When Ti5WIn2 (I4/mmm) is calculated with r2SCAN, the log moment slope with log volume is 1.17 and the hydrostatic bulk modulus is 127 GPa. We ran r2SCAN on VRhPtZn (P4mm) and found that its log moment slope with log volume is 2.60 and its hydrostatic bulk modulus is 209 GPa. When CuCr4TiSe8 (F-43m) is calculated with r2SCAN, the log moment slope with log volume is 0.46 and the hydrostatic bulk modulus is 78.6 GPa. We ran r2SCAN on BaNiN (Pnma) and found that its log moment slope with log volume is 0.91 and its hydrostatic bulk modulus is 62.1 GPa.